Computed values

Compound & Symmetry & Theory & Net moment without the 4f moments of Pr and Pm [μB per formula unit] \\
\hline
Ce3PrPm2N6 & C2/m & DFT-r2SCAN & 0.00 \\